formula, symmetry, case, functional, maximum stable charge state [e], minimum stable charge state [e]
MgZn3Se4, P-43m, "Sb dopant on a Zn site, alloy with an ordered atomic arrangement", DD-RSH-CAM, 3, -1
MgZn7Se8, F-43m, "Ba dopant on a Mg site, alloy with an ordered atomic arrangement", r2SCAN with HSE06 band edges, 1, 0.00